{"compound": "LaSc4", "space_group": "I4/m, no. 87", "method": "r2SCAN", "field gradient Vzz (La) [×10²¹ V/m²]": -1.96, "field gradient's asymmetry (La)": 0.00, "quadrupole coupling size (La) [MHz]": 9.77, "highest NQR line (La) [MHz]": 2.09, "field gradient Vzz (Sc) [×10²¹ V/m²]": 2.14, "field gradient's asymmetry (Sc)": 0.23}